hexagonal BN, N-on-B antisite (NB), in the +1 charge state with spin 1/2, roughly D3h point symmetry, at the measured lattice by DD-PBE0 on HSE06 geometries => net spin on all the B atoms 0.09 electrons, net spin on all the N atoms 0.91 electrons